Computed values

crystal & symmetry & system & method & remark & softest optical mode frequency at q = 0 (negative if unstable) [cm-1] \\
\hline
SrCaNI & R-3m, no. 166 & - & hybrid DFT (HSE06) & - & 47.36 \\
Pt$_{3}$Pd & I4/mmm, no. 139 & +1.5% (001) biaxial strain & PET-OMAD-S (machine-learned potential) & - & 115.2 \\
Lu$_{2}$Co$_{2}$Al & Immm, no. 71 & - & DFT (r2SCAN) & - & 93.02 \\
CGe$_{2}$Si$_{2}$ & R3m, no. 160 & - & DFT-PBEsol & - & 52.96 \\
Cs4H4TeS3 & Cm & - & MACE-MPA-0+D3(BJ) (machine-learned potential) & - & -207.8 \\
Hf$_{2}$NiSn$_{3}$ & R-3m, no. 166 & - & DFT (LDA) & - & -54.44 \\
Cd$_{2}$Pb$_{3}$S$_{3}$Se$_{2}$ & Imm2, no. 44 & - & DFT (r2SCAN) & - & -41.93 \\
Mg2CdHgTe4 & P3m1 & +2% biaxial strain in the (0001) plane, other dimensions held & DFT (r2SCAN) & - & 22.39 \\
CsCdBi & P4/nmm, no. 129 & - & DFT-PBEsol & - & 23.33 \\
RuRh$_{2}$Pt & I-4m2, no. 119 & under uniaxial strain of +0.5% in the [001] direction & hybrid DFT (HSE06) & - & 147.8 \\
Ag$_{2}$HgSiSe$_{4}$ & I-42m, no. 121 & - & SG4 & - & 12.42 \\
Ir$_{2}$PdGa$_{3}$ & P4/mmm, no. 123 & shear strain of +1.5% between the [100] and [001] directions & DFT-PBEsol & - & 53.56 \\
3C-BaRuO$_{3}$ & - & - & DFT (r2SCAN) & doubtful & 143.0 \\
TiIrGa$_{5}$ & P4/mmm, no. 123 & - & DFT-PBEsol & - & 91.94 \\
RbTl2InBr4 & P2/m & - & PET-MAD-S 1.6 (machine-learned potential) & - & -29.60 \\
KAgO2 & C2/m & - & DFT (r2SCAN) & - & 106.0 \\